Within r2SCAN meta-GGA, NbLuO4 (space group #12) (at 600 K) is found to have an isochoric heat capacity of 2.59 MJ/(m³ K).